Relaxed structures from a DFT study of B substituting for Si at the coincidence interface of Si-terminated NiSi2(111) with Ta-terminated WC-type TaN(0001)

They can include metastable forms and reference structures, such as a clean host or a free molecule. Learned potentials proposed many of the starting structures, and made any amorphous part.

A slab (BN36Ni35Si69Ta48), relaxed in r2SCAN with the first 45 atoms held:
189
Lattice="9.52 3.2978 0 -7.616 6.5957 0 0 0 37.73" pbc="T T F"
N -1.901 5.497 13.609
N 4.792 1.668 13.718
N -0.963 2.733 13.705
N 0.956 4.913 13.718
N -4.764 6.067 13.705
N 5.685 6.612 13.718
N 0.023 7.691 13.705
N 0.003 0 13.788
N 1.926 2.192 13.76
N 6.664 3.868 13.76
N 3.811 4.398 13.818
N 2.843 7.133 13.76
Ta -2.244 3.912 15.079
Ta -0.357 5.992 15.079
Ta -3.102 6.586 15.079
Ta 6.405 2.235 15.177
Ta 0.641 3.232 15.177
Ta 4.386 7.726 15.177
Ta -1.255 1.158 15.26
Ta 3.573 2.709 15.299
Ta 5.392 5.036 15.299
Ta 2.468 5.448 15.299
Ta -5.982 7.107 15.26
Ta 1.534 8.226 15.26
Si 0.003 0 17.331
Si 5.538 3.339 17.341
Si 2.03 3.431 17.341
Si 3.864 6.423 17.341
Si -1.952 3.1 17.37
Si -3.952 6.74 17.37
Si 0.2 6.652 17.37
Ni -1.901 5.497 17.716
Ni 0.037 2.179 18.001
Ni -5.744 5.477 18.001
Ni 0.003 8.835 18.001
Ni 3.757 2.242 18.319
Ni 5.705 5.429 18.319
Ni 1.97 5.522 18.319
Si -3.797 4.417 18.76
Si -0.018 4.395 18.76
Si -1.888 7.679 18.76
Si 1.878 1.1 18.882
Si 7.633 4.373 18.882
Si 1.921 7.72 18.882
Si 3.811 4.398 19.055
Ta 1.588 0.551 6.509
Ta -1.267 1.099 6.509
Ta 6.35 2.201 6.506
Ta 3.493 2.751 6.511
Ta 0.638 3.298 6.506
Ta -2.22 3.847 6.5
Ta -5.076 4.398 6.506
Ta 5.396 4.947 6.511
Ta 2.543 5.497 6.511
Ta -0.313 6.048 6.5
Ta -3.172 6.598 6.5
Ta 1.59 8.246 6.509
N 0.003 0.001 7.983
N 4.762 1.654 7.977
N 1.908 2.199 7.982
N -0.948 2.747 7.976
N 6.666 3.85 7.982
N 3.811 4.398 7.986
N 0.958 4.946 7.977
N -1.901 5.498 7.968
N -4.76 6.048 7.976
N 5.712 6.595 7.977
N 2.858 7.145 7.982
N 0.004 7.698 7.976
Ta 1.588 0.551 9.402
Ta -1.267 1.099 9.402
Ta 6.35 2.202 9.396
Ta 3.494 2.751 9.406
Ta 0.639 3.297 9.396
Ta -2.22 3.846 9.383
Ta -5.077 4.397 9.396
Ta 5.395 4.947 9.406
Ta 2.543 5.496 9.406
Ta -0.312 6.047 9.383
Ta -3.172 6.599 9.383
Ta 1.59 8.246 9.402
N 4.764 1.659 10.845
N -0.948 2.742 10.843
N 0.962 4.942 10.845
N -1.901 5.497 10.819
N -4.764 6.049 10.843
N 5.706 6.593 10.845
N 0.008 7.701 10.843
N 0.003 0.001 10.862
N 1.912 2.198 10.859
N 6.666 3.853 10.858
N 3.811 4.398 10.869
N 2.855 7.143 10.859
Ta 1.588 0.554 12.315
Ta 6.357 2.21 12.296
Ta 3.499 2.755 12.328
Ta 0.643 3.287 12.296
Ta -2.226 3.841 12.256
Ta 8.251 4.394 12.315
Ta 5.39 4.949 12.328
Ta 2.543 5.489 12.328
Ta -0.304 6.044 12.256
Ta -3.173 6.607 12.256
Ta 4.433 7.697 12.296
Ta 1.593 8.245 12.315
Si -1.899 5.497 20.215
Si 0.002 2.197 20.357
Si -5.708 5.499 20.358
Si 0.007 8.795 20.357
Si 3.803 2.221 20.546
Si 1.931 5.494 20.546
Si 5.701 5.478 20.546
Ni -3.794 4.438 21.148
Ni -0.036 4.382 21.15
Ni -1.867 7.668 21.146
Ni 1.875 1.08 21.218
Ni 7.653 4.379 21.219
Ni 1.908 7.735 21.219
Ni 3.81 4.396 21.386
Si 0.004 0.001 22.035
Si -1.914 3.299 21.971
Si 1.873 3.287 21.998
Si 5.741 3.273 21.994
Si -3.794 6.608 21.965
Si 0.01 6.58 21.965
Si 3.821 6.63 21.994
Si 1.895 1.088 23.549
Si -3.794 4.421 23.505
Si -0.018 4.389 23.507
Si 7.641 4.394 23.55
Si -1.88 7.679 23.502
Si 1.905 7.717 23.549
Si 3.811 4.397 23.642
Ni -1.913 3.296 24.314
Ni 1.874 3.287 24.331
Ni 5.74 3.276 24.321
Ni -3.796 6.612 24.303
Ni 0.014 6.582 24.303
Ni 3.82 6.63 24.32
Ni 0.005 0.005 24.375
Si -0.017 2.201 25.141
Si 3.808 2.203 25.098
Si -5.698 5.514 25.118
Si -1.902 5.499 25.093
Si 1.911 5.498 25.096
Si 5.713 5.493 25.097
Si 0.01 8.777 25.118
Si -3.806 6.602 26.644
Si 0.004 6.588 26.644
Si 0.003 0.01 26.691
Si -1.897 3.295 26.657
Si 1.887 3.291 26.669
Si 5.727 3.291 26.658
Si 3.815 6.609 26.652
Ni 3.806 2.199 27.42
Ni -5.7 5.507 27.441
Ni -1.899 5.498 27.416
Ni 1.91 5.5 27.418
Ni 5.714 5.492 27.419
Ni 0.004 8.785 27.439
Ni -0.008 2.203 27.482
Si 1.869 1.124 28.23
Si -3.8 4.397 28.207
Si 0.002 4.368 28.219
Si 3.81 4.395 28.204
Si 7.645 4.41 28.226
Si -1.905 7.692 28.207
Si 1.912 7.695 28.211
B 0.005 2.189 29.829
Si 3.809 2.186 29.787
Si -5.701 5.495 29.796
Si -1.891 5.489 29.784
Si 1.909 5.491 29.784
Si 5.72 5.487 29.785
Si 0.004 8.789 29.796
Ni 1.864 1.117 30.465
Ni 0.01 4.343 30.454
Ni -3.789 4.387 30.486
Ni 3.807 4.383 30.484
Ni 7.66 4.416 30.461
Ni -1.901 7.687 30.489
Ni 1.91 7.697 30.491
Si 0.001 0.067 31.114
Si -1.832 3.258 31.111
Si 1.848 3.257 31.11
Si 5.735 3.306 31.189
Si -3.826 6.599 31.197
Si 0.008 6.565 31.194
Si 3.817 6.589 31.201

A slab (BN36Ni35Si69Ta48), relaxed in r2SCAN with the first 45 atoms held:
189
Lattice="9.52 3.2978 0 -7.616 6.5957 0 0 0 37.73" pbc="T T F"
N -1.901 5.497 13.609
N 4.792 1.668 13.718
N -0.963 2.733 13.705
N 0.956 4.913 13.718
N -4.764 6.067 13.705
N 5.685 6.612 13.718
N 0.023 7.691 13.705
N 0.003 0 13.788
N 1.926 2.192 13.76
N 6.664 3.868 13.76
N 3.811 4.398 13.818
N 2.843 7.133 13.76
Ta -2.244 3.912 15.079
Ta -0.357 5.992 15.079
Ta -3.102 6.586 15.079
Ta 6.405 2.235 15.177
Ta 0.641 3.232 15.177
Ta 4.386 7.726 15.177
Ta -1.255 1.158 15.26
Ta 3.573 2.709 15.299
Ta 5.392 5.036 15.299
Ta 2.468 5.448 15.299
Ta -5.982 7.107 15.26
Ta 1.534 8.226 15.26
Si 0.003 0 17.331
Si 5.538 3.339 17.341
Si 2.03 3.431 17.341
Si 3.864 6.423 17.341
Si -1.952 3.1 17.37
Si -3.952 6.74 17.37
Si 0.2 6.652 17.37
Ni -1.901 5.497 17.716
Ni 0.037 2.179 18.001
Ni -5.744 5.477 18.001
Ni 0.003 8.835 18.001
Ni 3.757 2.242 18.319
Ni 5.705 5.429 18.319
Ni 1.97 5.522 18.319
Si -3.797 4.417 18.76
Si -0.018 4.395 18.76
Si -1.888 7.679 18.76
Si 1.878 1.1 18.882
Si 7.633 4.373 18.882
Si 1.921 7.72 18.882
Si 3.811 4.398 19.055
Ta 1.588 0.551 6.509
Ta -1.267 1.099 6.509
Ta 6.35 2.201 6.506
Ta 3.493 2.751 6.511
Ta 0.638 3.298 6.506
Ta -2.219 3.847 6.5
Ta -5.076 4.398 6.506
Ta 5.396 4.947 6.511
Ta 2.543 5.497 6.511
Ta -0.313 6.047 6.5
Ta -3.172 6.598 6.5
Ta 1.59 8.246 6.509
N 0.003 0.001 7.983
N 4.762 1.654 7.977
N 1.908 2.199 7.982
N -0.948 2.747 7.976
N 6.666 3.85 7.982
N 3.811 4.398 7.986
N 0.958 4.946 7.977
N -1.901 5.498 7.968
N -4.76 6.047 7.976
N 5.712 6.595 7.977
N 2.858 7.145 7.982
N 0.004 7.698 7.976
Ta 1.588 0.551 9.402
Ta -1.267 1.099 9.402
Ta 6.35 2.202 9.396
Ta 3.494 2.751 9.406
Ta 0.639 3.297 9.396
Ta -2.22 3.846 9.383
Ta -5.077 4.397 9.396
Ta 5.395 4.947 9.406
Ta 2.543 5.496 9.406
Ta -0.312 6.047 9.383
Ta -3.172 6.599 9.383
Ta 1.59 8.246 9.402
N 4.764 1.659 10.845
N -0.948 2.742 10.843
N 0.962 4.942 10.845
N -1.901 5.497 10.819
N -4.764 6.049 10.843
N 5.706 6.593 10.845
N 0.008 7.7 10.843
N 0.003 0.001 10.862
N 1.912 2.198 10.859
N 6.666 3.853 10.858
N 3.811 4.398 10.869
N 2.855 7.143 10.859
Ta 1.588 0.554 12.315
Ta 6.357 2.21 12.296
Ta 3.499 2.755 12.328
Ta 0.643 3.287 12.296
Ta -2.226 3.841 12.256
Ta 8.251 4.394 12.315
Ta 5.39 4.949 12.328
Ta 2.543 5.489 12.328
Ta -0.304 6.044 12.256
Ta -3.173 6.607 12.256
Ta 4.433 7.697 12.296
Ta 1.593 8.245 12.315
Si -1.901 5.499 20.217
Si 0.002 2.198 20.358
Si -5.713 5.502 20.356
Si 0.006 8.794 20.358
Si 3.805 2.223 20.546
Si 1.932 5.491 20.545
Si 5.703 5.482 20.545
Ni -3.803 4.445 21.142
Ni 1.875 1.082 21.22
Ni -0.038 4.383 21.151
Ni 7.654 4.38 21.22
Ni -1.867 7.669 21.151
Ni 1.905 7.728 21.215
Ni 3.818 4.401 21.383
Si -1.924 3.304 21.959
Si 1.878 3.292 21.989
Si 5.742 3.274 22
Si -3.795 6.61 21.971
Si 0.008 6.581 21.972
Si 3.819 6.631 21.998
Si 1.908 9.888 22.025
Si 1.893 1.091 23.549
Si -3.805 4.43 23.501
Si -0.021 4.388 23.507
Si 7.641 4.393 23.549
Si -1.881 7.679 23.51
Si 1.901 7.705 23.546
Si 3.821 4.402 23.64
Ni -1.932 3.304 24.291
Ni 1.887 3.298 24.311
Ni 5.745 3.276 24.331
Ni -3.8 6.618 24.313
Ni 0.009 6.577 24.314
Ni 3.817 6.63 24.33
Ni 1.909 9.882 24.355
Si -0.02 2.203 25.072
Si 3.808 2.21 25.106
Si -5.7 5.515 25.128
Si -1.909 5.497 25.102
Si 1.91 5.498 25.107
Si 5.711 5.494 25.107
Si 0.013 8.773 25.127
Si -1.905 3.295 26.645
Si 0.003 0.005 26.681
Si 1.889 3.297 26.659
Si 5.738 3.293 26.673
Si -3.814 6.611 26.658
Si -0.002 6.578 26.659
Si 3.812 6.609 26.667
Ni -0.009 2.203 27.336
Ni 3.81 2.208 27.426
Ni -1.911 5.498 27.424
Ni 1.905 5.505 27.431
Ni 5.707 5.487 27.431
Ni 0.008 8.776 27.447
Ni -5.694 5.506 27.452
Si 1.853 1.137 28.236
Si -0.004 4.345 28.23
Si -3.798 4.39 28.216
Si 3.8 4.396 28.211
Si 7.663 4.418 28.234
Si -1.907 7.693 28.204
Si 1.914 7.703 28.22
Si 3.792 2.183 29.791
Si -5.709 5.514 29.804
Si -1.882 5.482 29.789
Si 1.892 5.482 29.792
Si 5.734 5.484 29.792
Si 0.003 8.806 29.801
Ni 1.839 1.134 30.52
Ni 0.006 4.321 30.515
Ni -3.798 4.395 30.498
Ni 3.812 4.387 30.494
Ni 7.68 4.431 30.519
Ni -1.904 7.689 30.483
Ni 1.905 7.692 30.503
B 0.003 2.194 30.565
Si 0 0.017 31.178
Si -1.88 3.285 31.175
Si 1.89 3.286 31.172
Si 5.734 3.303 31.201
Si -3.824 6.606 31.206
Si 0 6.569 31.205
Si 3.814 6.591 31.199

A slab (BN36Ni35Si69Ta48), relaxed in r2SCAN with the first 45 atoms held:
189
Lattice="9.52 3.2978 0 -7.616 6.5957 0 0 0 37.73" pbc="T T F"
N -1.901 5.497 13.609
N 4.792 1.668 13.718
N -0.963 2.733 13.705
N 0.956 4.913 13.718
N -4.764 6.067 13.705
N 5.685 6.612 13.718
N 0.023 7.691 13.705
N 0.003 0 13.788
N 1.926 2.192 13.76
N 6.664 3.868 13.76
N 3.811 4.398 13.818
N 2.843 7.133 13.76
Ta -2.244 3.912 15.079
Ta -0.357 5.992 15.079
Ta -3.102 6.586 15.079
Ta 6.405 2.235 15.177
Ta 0.641 3.232 15.177
Ta 4.386 7.726 15.177
Ta -1.255 1.158 15.26
Ta 3.573 2.709 15.299
Ta 5.392 5.036 15.299
Ta 2.468 5.448 15.299
Ta -5.982 7.107 15.26
Ta 1.534 8.226 15.26
Si 0.003 0 17.331
Si 5.538 3.339 17.341
Si 2.03 3.431 17.341
Si 3.864 6.423 17.341
Si -1.952 3.1 17.37
Si -3.952 6.74 17.37
Si 0.2 6.652 17.37
Ni -1.901 5.497 17.716
Ni 0.037 2.179 18.001
Ni -5.744 5.477 18.001
Ni 0.003 8.835 18.001
Ni 3.757 2.242 18.319
Ni 5.705 5.429 18.319
Ni 1.97 5.522 18.319
Si -3.797 4.417 18.76
Si -0.018 4.395 18.76
Si -1.888 7.679 18.76
Si 1.878 1.1 18.882
Si 7.633 4.373 18.882
Si 1.921 7.72 18.882
Si 3.811 4.398 19.055
B 0.322 9.342 5.148
Ta 1.62 0.562 6.505
Ta -1.259 1.14 6.491
Ta 6.309 2.186 6.489
Ta 3.488 2.745 6.513
Ta 0.635 3.305 6.509
Ta -2.214 3.853 6.502
Ta 5.371 4.968 6.507
Ta 2.55 5.495 6.513
Ta -0.32 6.014 6.495
Ta -3.18 6.599 6.502
Ta 4.447 7.688 6.509
Ta 1.623 8.217 6.492
N 0.007 0.002 7.964
N 4.74 1.646 7.979
N 1.914 2.2 7.978
N -0.944 2.769 7.978
N 6.663 3.853 7.964
N 3.807 4.403 7.982
N 0.956 4.94 7.973
N -1.901 5.491 7.964
N -4.755 6.05 7.973
N 5.706 6.597 7.974
N 2.875 7.13 7.985
N 0.003 7.694 7.958
Ta 1.586 0.55 9.401
Ta -1.267 1.097 9.397
Ta 6.352 2.203 9.391
Ta 3.495 2.752 9.41
Ta 0.64 3.295 9.401
Ta -2.221 3.845 9.388
Ta -5.078 4.399 9.401
Ta 5.397 4.945 9.405
Ta 2.541 5.496 9.411
Ta -0.312 6.049 9.382
Ta -3.17 6.598 9.388
Ta 1.589 8.247 9.397
N 4.765 1.66 10.843
N -0.948 2.74 10.841
N 0.961 4.941 10.844
N -1.9 5.497 10.818
N -4.764 6.05 10.842
N 5.705 6.592 10.844
N 0.008 7.702 10.838
N 0.001 0 10.857
N 1.912 2.197 10.858
N 6.667 3.852 10.854
N 3.811 4.399 10.868
N 2.854 7.144 10.857
Ta 1.588 0.554 12.315
Ta 6.357 2.21 12.294
Ta 3.499 2.755 12.329
Ta 0.643 3.287 12.297
Ta -2.226 3.84 12.257
Ta 8.251 4.394 12.313
Ta 5.39 4.949 12.328
Ta 2.543 5.49 12.329
Ta -0.305 6.044 12.256
Ta -3.173 6.607 12.258
Ta 4.432 7.697 12.297
Ta 1.593 8.245 12.313
Si -1.899 5.497 20.216
Si 0.001 2.196 20.357
Si -5.709 5.499 20.358
Si 0.006 8.794 20.358
Si 3.803 2.22 20.545
Si 1.93 5.491 20.546
Si 5.7 5.478 20.545
Ni -3.795 4.44 21.148
Ni -0.037 4.38 21.149
Ni -1.868 7.667 21.146
Ni 1.875 1.08 21.217
Ni 7.651 4.379 21.219
Ni 1.907 7.732 21.213
Ni 3.812 4.396 21.386
Si -1.915 3.299 21.968
Si 1.875 3.287 21.996
Si 5.741 3.271 21.996
Si -7.614 6.595 22.028
Si -3.795 6.608 21.967
Si 0.01 6.579 21.962
Si 3.821 6.631 21.991
Si 1.893 1.087 23.548
Si -3.795 4.423 23.505
Si -0.016 4.386 23.506
Si 7.637 4.393 23.549
Si -1.88 7.675 23.504
Si 1.905 7.712 23.542
Si 3.816 4.397 23.642
Ni -1.917 3.298 24.31
Ni 1.881 3.289 24.323
Ni 5.741 3.27 24.324
Ni -3.799 6.614 24.304
Ni 0.018 6.578 24.294
Ni 3.82 6.632 24.312
Ni 1.905 9.892 24.357
Si -0.013 2.198 25.113
Si 3.809 2.203 25.111
Si -5.701 5.515 25.118
Si -1.9 5.502 25.087
Si 1.917 5.499 25.096
Si 5.709 5.49 25.092
Si 0.013 8.772 25.119
Si 0.005 6.586 26.64
Si -0.005 0.005 26.677
Si -1.905 3.301 26.658
Si 1.898 3.299 26.669
Si 5.723 3.286 26.669
Si -3.807 6.603 26.654
Si 3.821 6.614 26.653
Ni -0.002 2.2 27.42
Ni 3.807 2.203 27.435
Ni -5.709 5.511 27.432
Ni -1.901 5.509 27.395
Ni 1.919 5.506 27.41
Ni 5.706 5.491 27.399
Ni 0.005 8.774 27.434
Si 1.887 1.115 28.24
Si -3.789 4.392 28.205
Si -0.012 4.398 28.203
Si 3.823 4.409 28.233
Si 7.612 4.409 28.21
Si -1.905 7.678 28.239
Si 1.913 7.697 28.227
Si -0.022 2.217 29.847
Si 3.812 2.197 29.809
Si -5.714 5.503 29.797
Si -1.902 5.471 29.834
Si 1.921 5.505 29.785
Si 5.741 5.503 29.836
Si 0.007 8.775 29.798
Ni 7.621 4.345 30.437
Ni -3.841 4.415 30.434
Ni 0.045 4.43 30.431
Ni 1.93 1.084 30.506
Ni 3.786 4.386 30.498
Ni -1.899 7.722 30.505
Ni 1.913 7.694 30.51
Si -0.011 0.023 31.201
Si 1.876 3.3 31.201
Si 5.724 3.322 31.206
Si -3.79 6.569 31.21
Si -0.009 6.575 31.203
Si 3.842 6.595 31.198
